First-principles data

| Compound | Case | Theory | Remark | Result |
|---|---|---|---|---|
| interstitial H in the near-interface region of a pseudomorphic Al0.25Ga0.75N/GaN(0001) heterostructure | within GaN at 5.3 Å from interface 1, formed by its Ga face (0001) and Al0.25Ga0.75N, bonding changes from 1 N at charge +1 to 3 Ga at charge -1 | TASK | one site in one model; one charge is only metastable; the same calculation in HSE06 missed its lab check | transition level above valence band of GaN (+1/0) 3.41 eV |
| interstitial H atom near the interface of Al2O3 with GaN(0001) | within GaN at 1.3 Å from interface 1, formed by its Ga face (0001) and Al2O3, bonding changes from 1 N at charge +1 to 1 Ga at charge -1 | r2SCAN | one site in one model; its depth differs with its charge; the same calculation in HSE06 missed its lab check | transition level above valence band of GaN (+1/-1) 1.94 eV |
| •N=Si2 center near the Si3N4 interface with polar GaN surfaces | interface 1, GaN (0001) (Ga face)/amorphous Si3N4, d = 3.3 Å into the Si3N4 | HISS | one site in one model; the defect moves or rebonds away from this site; the same calculation in HSE06 missed its lab check | transition level above valence band of GaN (0/-1) 1.04 eV |
| an N dangling bond (backed by three Ga) near the interface of SiO2 on GaN(1-100) | 1.0 Å into the GaN from interface 1 | r2SCAN | one site in one model; the same calculation in HSE06 failed its lab check on Si and SiC | transition level above valence band of GaN (0/-1) 0.88 eV |